{"compound": "monoclinic zirconia", "system": "Y atom occupying a Zr lattice site, charge +1, spin 1, about C1 symmetry, nucleus: Zr with 7 O at 2.09 to 2.17 Å, 2.17 Å from the atom with the most spin", "method": "HSE06", "remark": "a lower, rearranged state exists; the sign means little, as η is near 1", "CQ(⁹¹Zr) [MHz]": 22.3, "electric field gradient asymmetry parameter": 0.97}